DFT results

Task: estimate the rev-vdW-DF2 result for the reaction Mo(N(CH3)2)4(NH3)* → Mo(HN(CH3)2)(N(CH3)2)3(NH2)* on Mo/N-terminated β-Mo2N(001) (remark: this method missed its lab check; only an estimate, as no saddle converged).
Answer: reaction barrier measured from the adsorbed reactant 0.19 eV

Task: estimate the optB88-vdW//rev-vdW-DF2 result for the bond-breaking step that turns adsorbed SiClCH3 into adsorbed SiCH3 plus chlorine adatom on Ni/Si-terminated NiSi(111) (remark: the same calculation in rev-vdW-DF2 missed its lab check).
Answer: reaction barrier measured from the adsorbed reactant 0.36 eV

Task: estimate the RPBE//rev-vdW-DF2 result for formation of cyclo[C(CC)CHCHCHCHCH]* and H* from cyclo[C(CHC)CHCHCHCHCH]* on the Mo(111) facet.
Answer: reaction barrier measured from the adsorbed reactant 1.16 eV

Task: estimate the optB88-vdW//rev-vdW-DF2 result for the reaction CHC(C)C(CH3)CO* → CCC(CH3)CO* + CH* on Ru(10-15) (remark: the same calculation in rev-vdW-DF2 missed its lab check).
Answer: reaction barrier measured from the adsorbed reactant 1.39 eV

Q: What does rev-vdW-DF2 give for the reaction RuH2(PF3)2* → RuH(PF3)2* + H* on Ru/Si-terminated CsCl-type RuSi(110) (remark: this method missed its lab check)?
A: The reaction barrier measured from the adsorbed reactant is 0.37 eV.

Task: estimate the r²SCAN+rVV10//rev-vdW-DF2 result for the decomposition of surface-bound OC(O)C(O)CC(O)O to surface-bound OC(O)CC(O)CO and oxygen adatom on Cu(111) (remark: the same calculation in rev-vdW-DF2 missed its lab check; a lower path, on which other bonds change too, may exist).
Answer: reaction barrier measured from the adsorbed reactant 1.40 eV

Task: estimate the optB88-vdW//rev-vdW-DF2 result for MoO(OH)Cl2* → MoOCl2* + OH* on Si-terminated tetragonal MoSi2(112) (remark: the same calculation in rev-vdW-DF2 missed its lab check).
Answer: reaction barrier measured from the adsorbed reactant 0.10 eV

Q: What does optB88-vdW//rev-vdW-DF2 give for the reaction OBO* → BO* + O* on Ir(211) (remark: the same calculation in rev-vdW-DF2 missed its lab check; the barrier may be too low, as DFT didn't follow the whole path)?
A: The reaction barrier measured from the adsorbed reactant is 1.17 eV.

Task: estimate the rev-vdW-DF2 result for the reaction SiH2Cl2* → SiH2Cl* + Cl* on Si-terminated C54-TiSi2(111) precovered with 3.7 N(CH3)2 per nm² (1.36 nm² cell) (remark: this method missed its lab check on clean surfaces' barriers; an adsorbed state may be short-lived; it may split as it lands; the layer rearranges into a higher form than its reference, and a lower one may exist).
Answer: reaction barrier measured from the adsorbed reactant 1.00 eV

Task: estimate the optB88-vdW//rev-vdW-DF2 result for the reaction AlH(MeCp)* → AlH* + (MeCp)* on Al/Sc-terminated Al3Sc(111) (remark: the same calculation in rev-vdW-DF2 missed its lab check).
Answer: reaction barrier measured from the adsorbed reactant 0.58 eV

Task: estimate the RPBE//rev-vdW-DF2 result for the bond-breaking step that turns adsorbed AlCl2 into adsorbed AlCl plus chlorine adatom on Al/Ni-terminated NiAl(110) (remark: the saddle has no imaginary mode on a rigid slab).
Answer: reaction barrier measured from the adsorbed reactant 0.54 eV

Task: estimate the rev-vdW-DF2 result for the elementary step Ti(N(CH3)2)* ⟶ Ti* + N(CH3)2* on Si/Ti-terminated Ti5Si3(0001) (remark: this method missed its lab check; the program warned about an electronic state).
Answer: reaction barrier measured from the adsorbed reactant 0.64 eV

Task: estimate the r²SCAN+rVV10//rev-vdW-DF2 result for formation of cyclo[CCCH2CHCCCHCH2]* and H* from cyclo[CCCH2CH2CCCH2CH]* on the Rh(211) facet (remark: the same calculation in rev-vdW-DF2 missed its lab check; the slab's lower magnetic state isn't used).
Answer: reaction barrier measured from the adsorbed reactant 0.69 eV

Task: estimate the RPBE//rev-vdW-DF2 result for the reaction Ru(Me-amd)2(CO)* → Ru(Me-amd)(CO)* + Me-amd* on Al-terminated RuAl(100) (Me-amd: N,N'-dimethylacetamidinate) (remark: the barrier may be too low, as DFT didn't follow the whole path).
Answer: reaction barrier measured from the adsorbed reactant 0.26 eV